{"formula": "MnAg₄Sn", "sg": "R3m", "xc": "PBEsol+DMFT", "largest paramagnetic-state d-shell local moment at long times [Bohr magnetons]": 4.001, "largest equal-time local magnetic moment of any d shell [Bohr magnetons]": 4.055}
{"formula": "ordered Ba₀.₅Ca₀.₅CdBi₂", "sg": "Imma", "xc": "vdW-DF2", "remark": "doubtful: it includes the strain energy of another functional's geometry", "ΔEf [eV atom⁻¹]": -0.42}
{"formula": "C₁₅H₇Cl₂N₄O₂", "sg": "P2₁/c", "case": "at 2 GPa", "xc": "r²SCAN+D3(BJ)", "remark": "without LO-TO splitting", "highest-frequency Γ mode without LO–TO splitting [cm^-1]": 3283}
{"formula": "Mg₄MnCd₃S₄Te₄", "sg": "Cm", "case": "uniaxial strain ε = +4.5% along [010]", "xc": "r²SCAN", "electron band mass [mₑ]": 0.22}
{"formula": "Ba₂Zn₇Sn", "sg": "P4̄m2", "xc": "PBEsol", "density of states within about 0.2 eV of the Fermi energy [states/eV per atom]": 0.633}
{"formula": "Re₃Ir", "sg": "Pm3̄m", "case": "(001) biaxial strain, ε = -2%", "xc": "r²SCAN", "ρ [g/cc]": 21.86, "average nearest-neighbor distance [Å]": 2.685, "d_min(Re–first shell) [Å]": 2.685, "maximum first-shell Re–neighbour separation r_max [Å]": 2.742, "out-of-plane strain ε⊥ for the (001) orientation [%]": 2.120}
{"formula": "Cu₂HgSnSSe₃", "sg": "Cm", "case": "ε = -1.5% along [001], all other strain components zero", "xc": "r²SCANh", "calculated VBM–CBM gap [eV]": 0.38}
{"formula": "ordered Mg₀.₂₅Hg₀.₇₅S", "sg": "R3m", "case": "(112̄0) biaxial strain, ε = +3%", "xc": "HSE06", "calculated smallest direct gap [eV]": 0.762}
{"formula": "ordered Ta₀.₂Nb₀.₈Ru", "sg": "P2/m", "xc": "PBEsol", "average volume per atom [Å³/atom]": 15.5}
{"formula": "La3TiAl2O9", "sg": "P-3m1", "case": "at 12 GPa", "xc": "HSE06", "total magnetic moment per atom [μ_B/atom]": 0.07}
{"formula": "Ba2PtCoSb2", "sg": "P-6m2", "xc": "HSE06", "density of states within about 0.2 eV of the Fermi energy [states/eV per atom]": 0.201, "spin polarisation of the electronic states near the Fermi level [%]": -19.85, "maximum local spin moment [Bohr magnetons]": 2.167}
{"formula": "InGa2B2Bi5", "sg": "R3m", "case": "+3.6% biaxial strain in the (0001) plane, other dimensions held", "xc": "PBEsol", "remark": "doubtful", "energy difference ΔE with respect to the unstrained lattice [meV per atom]": 22.29}